formula & space group & system & theory & average hydrogen binding energy Eb [eV per atom] & volume change upon hydrogen uptake relative to the hydrogen-free structure [%] & decomposition energy after full hydrogen extraction (negative if stable) [meV/atom] & absolute H-induced volumetric strain relative to the emptied crystal [%] & avg. E_bind(H) [eV] \\
\hline
MgRh7H2 & Fm-3m & element: H & GGA-PBE & 0.09 & 4.7 & -13 & 4.7 & 0.09 \\